We ran r2SCAN+U on IrZnCu2O6 (P1, no. 1) and found that its field gradient Vzz (Zn) is 6.62 ×10²¹ V/m², its field gradient's asymmetry (Zn) is 0.50, its quadrupole coupling size (Zn) is 19.5 MHz and its highest NQR line (Zn) is 5.61 MHz.